Calculated properties

Calculations on Mg2Zn2S3Te [R3m] (-0.75% biaxial strain in the (0001) plane) with r2SCAN+rVV10 yield a theoretical electronic band gap of 0.70 eV.

With HSE06+D3(BJ), we obtain for strontium thallium oxide (SrTl2O2) [R-3m] a theoretical electronic band gap of 2.41 eV.

With hybrid DFT (HSE06), we obtain for lithium oxide (Li2O) [Pnma] (under biaxial strain of +2.4% in the (001) plane, other dimensions fixed) a theoretical electronic band gap of 7.11 eV. Measurements on unstrained Li2O (Fm-3m) find a band gap of 8.0 eV (single crystal).

Calculations on Sc3Ru2Au intermetallic [Cmmm] with r2SCAN+rVV10 yield a theoretical electronic band gap of 0.00 eV.

Calculations on rubidium cadmium phosphide (RbCdP) [P6_3/mmc] (lattice parameters set to KCdP values) with B3LYP yield a theoretical electronic band gap of 1.40 eV.

Calculations on Al2Ga2P2BiSb [Pmm2] with DFT (r2SCAN) yield a theoretical electronic band gap of 0.28 eV.

With DD-r2SCANH, we obtain for 10H-ZnS [P63mc] (+1.5% biaxial strain in the (11-20) plane) a theoretical electronic band gap of 3.78 eV. As measured, unstrained ZnS (phase not stated) has a band gap of 3.68 eV (300 K).

With hybrid DFT (HSE06), we obtain for magnesium europium arsenide (Mg2EuAs2) [P-3m1] (-0.5% (0001) biaxial strain) (remark: doubtful) a theoretical electronic band gap of 1.11 eV.